Calculated properties

At the transition-state theory on HSE06-D3(BJ)//r²SCAN+rVV10 level, the reaction O-H* + BuCN → O-(BuCN·H)* (BuCN = pentanenitrile) on amorphous SiO₂ surface bearing 4.1 OH groups per nm² (1.45 nm² cell, gas at 10 Pa) (remark: r2SCAN+rVV10 missed its lab check on sticking probabilities; a lower path may exist; one patch of a glass that a learned potential made; the slab has a lower form) shows a Arrhenius activation energy of the reaction from the adsorbed state (250 °C) of 1.89 eV, a log10 of the rate constant of the reaction from the adsorbed state in s⁻¹ (250 °C) of -5.4, a log10 of the reverse rate constant in s⁻¹ (250 °C) of 3.3 and a log10 of the forward rate per site in s⁻¹, ignoring the reverse reaction (250 °C) of -7.5.